Formula, Symmetry, Functional, Formation energy [eV per atom]
CdZn5STe4Se, Cm, HSE06, -0.67